Simulation summary

| crystal | space group | system | theory | remark | result |
|---|---|---|---|---|---|
| MgNi3O4 (magnesium nickel oxide) | No. 166 | (11-20)-plane biaxial strain: +2.4%, cell clamped out of plane | rigid-ion Morse (force field) | - | strain-induced change in total energy 13.87 meV per atom; avg. in-plane stress (+ = tension) 9.390 GPa |
| hcp Co | P63/mmc | +2% biaxial strain in the (0001) plane | MACE-MPA-0 (machine-learned potential) | - | strain-induced change in total energy 10.14 meV per atom; avg. in-plane stress (+ = tension) 7.046 GPa |
| Ga6P5As | No. 25 | biaxially strained by -0.8% in the (100) plane | GFN1-xTB (tight binding) | - | strain-induced change in total energy 1.209 meV per atom; avg. in-plane stress (+ = tension) -1.080 GPa |
| CsCl-type MgPd | Pm-3m | +3% uniaxial strain along [001], other dimensions held | EAM (force field) | - | strain-induced change in total energy 4.259 meV per atom; uniaxial tensile stress (negative in compression) 2.406 GPa |
| SnSi5Ge6 | No. 5 | uniaxially strained by +3% along [010], zero transverse strain | PBEsol | doubtful | strain-induced change in total energy 7.699 meV per atom |
| B2 PdCu | No. 221 | biaxially strained by -2% in the (001) plane | MEAM (force field) | - | strain-induced change in total energy 0.889 meV per atom; avg. in-plane stress (+ = tension) -0.439 GPa |
| CaH4ZnO4 | - | sheet, +1% biaxial strain in its plane | rev-vdW-DF2 | - | strain-induced change in total energy 0.812 meV per atom; avg. in-plane σ2D (tension > 0) 0.684 N/m |
| In3P2As | No. 21 | [010] axis strained uniaxially by +1% | GFN1-xTB (tight binding) | - | strain-induced change in total energy 0.330 meV per atom; uniaxial tensile stress (negative in compression) 0.403 GPa |
| K2NiF4-type ZrBa2O4 | - | [110] axis strained uniaxially by +3% | PBEsol | - | strain-induced change in total energy 7.096 meV per atom; uniaxial tensile stress (negative in compression) 4.593 GPa |
| HfPtS4 (hafnium platinum sulfide) | No. 10 | biaxially strained by +0.8% in the (001) plane | PBE0+D3(BJ) | doubtful: it includes the strain energy of another functional's geometry | strain-induced change in total energy 2.112 meV per atom |
| VWC2 (vanadium tungsten carbide) | No. 25 | biaxially strained by -4.5% in the (001) plane | MACE-MPA-0 (machine-learned potential) | - | strain-induced change in total energy 102.4 meV per atom; avg. in-plane stress (+ = tension) -39.61 GPa |
| Ti3PdSi4 (titanium palladium silicide) | No. 6 | biaxially strained by -1% in the (001) plane | PET-MAD-S 1.6 (machine-learned potential) | - | strain-induced change in total energy 2.047 meV per atom; avg. in-plane stress (+ = tension) -2.222 GPa |
| HfZr3O8 (hafnium zirconium oxide) | No. 121 | biaxially strained by -3.6% in the (001) plane | SevenNet-0 (machine-learned potential) | - | strain-induced change in total energy 47.65 meV per atom; avg. in-plane stress (+ = tension) -18.42 GPa |
| perovskite lutetium chromite | - | (001)-plane biaxial strain: +3%, cell clamped out of plane | PBEsol | not the ground state; doubtful | strain-induced change in total energy 27.50 meV per atom |
| indium (In) | No. 220 | (001)-plane biaxial strain: -3%, cell clamped out of plane | PBEsol | - | strain-induced change in total energy 15.76 meV per atom; avg. in-plane stress (+ = tension) -3.349 GPa |
| In2PAs | P-4m2 | +2% uniaxial strain along [001] | SevenNet-l3i5+D3(BJ) (machine-learned potential) | - | strain-induced change in total energy 2.012 meV per atom; uniaxial tensile stress (negative in compression) 1.195 GPa |
| SnSiGe2 | No. 160 | (0001)-plane biaxial strain: +3%, cell clamped out of plane | GFN1-xTB (tight binding) | - | strain-induced change in total energy 19.22 meV per atom; avg. in-plane stress (+ = tension) 3.666 GPa |
| Pt8GeSi7 | No. 6 | (010)-plane biaxial strain: -2.25%, cell clamped out of plane | PET-OMat-S (machine-learned potential) | - | strain-induced change in total energy 19.20 meV per atom; avg. in-plane stress (+ = tension) -9.435 GPa |
| magnesium metagermanate (MgGeO3) | No. 12 | (001)-plane biaxial strain: +3%, cell clamped out of plane | SevenNet-l3i5 (machine-learned potential) | - | strain-induced change in total energy 10.11 meV per atom; avg. in-plane stress (+ = tension) 4.731 GPa |
| MgAl2 | Fd-3m | -0.75% biaxial strain in the (001) plane | MEAM (force field) | - | strain-induced change in total energy 0.567 meV per atom; avg. in-plane stress (+ = tension) -0.643 GPa |
| YSc6N7 (yttrium scandium nitride) | No. 12 | biaxially strained by +2% in the (010) plane | PBE | - | strain-induced change in total energy 12.51 meV per atom; avg. in-plane stress (+ = tension) 8.093 GPa |
| GeSi2 | No. 12 | (001)-plane biaxial strain: +3%, cell clamped out of plane | PW91 | - | strain-induced change in total energy 21.65 meV per atom; avg. in-plane stress (+ = tension) 4.978 GPa |
| Pb2ZrSnO6 (lead zirconium tin oxide) | No. 38 | biaxially strained by -1% in the (100) plane | MACE-MPA-0 (machine-learned potential) | - | strain-induced change in total energy 2.155 meV per atom; avg. in-plane stress (+ = tension) -2.400 GPa |
| Au2NaKRb4O2 | No. 123 | biaxially strained by -1.5% in the (001) plane | CHGNet 0.3.0 (machine-learned potential) | - | strain-induced change in total energy 2.664 meV per atom; avg. in-plane stress (+ = tension) -0.801 GPa |
| layered perovskite strontium orthotitanate | - | biaxially strained by -1.5% in the (100) plane | r2SCAN | - | strain-induced change in total energy 5.914 meV per atom; avg. in-plane stress (+ = tension) -4.792 GPa |
| ZnCdSSe | No. 25 | biaxially strained by +1% in the (010) plane | PBE | - | strain-induced change in total energy 1.259 meV per atom; avg. in-plane stress (+ = tension) 0.959 GPa |
| InGaAsSb | Pmm2 | +2.4% biaxial strain in the (001) plane | PET-MAD-S 1.6 (machine-learned potential) | - | strain-induced change in total energy 7.526 meV per atom; avg. in-plane stress (+ = tension) 1.717 GPa |
| GaInPAs | No. 160 | biaxially strained by +2.4% in the (0001) plane | MACE-MPA-0 (machine-learned potential) | - | strain-induced change in total energy 10.67 meV per atom; avg. in-plane stress (+ = tension) 2.722 GPa |
| silica (SiO2) | No. 182 | biaxially strained by -0.75% in the (11-20) plane | non-SCC DFTB (tight binding) | - | strain-induced change in total energy 0.972 meV per atom; avg. in-plane stress (+ = tension) -1.402 GPa |
| sodium thioantimonate (Na3SbS4) | No. 217 | [001], [110] shear strain component = +4.5% | MACE-MPA-0+D3(BJ) (machine-learned potential) | - | strain-induced change in total energy 0.805 meV per atom; shear stress τ 0.255 GPa |
| L10 iron platinum | No. 123 | biaxially strained by +1% in the (001) plane | MEAM (force field) | - | strain-induced change in total energy 1.560 meV per atom; avg. in-plane stress (+ = tension) 1.810 GPa |
| TaNbAl10 intermetallic | No. 149 | (0001)-plane biaxial strain: +2.25%, cell clamped out of plane | PBE | - | strain-induced change in total energy 10.52 meV per atom; avg. in-plane stress (+ = tension) 4.487 GPa |